First-principles data

## CsNbWTe4 (space group Pbcm)
HSE06 hybrid DFT results
energy of formation: -0.57 eV/atom

## AsGeLiMgMn2 (space group #99)
r2SCAN meta-GGA results
energy of formation: -0.45 eV/atom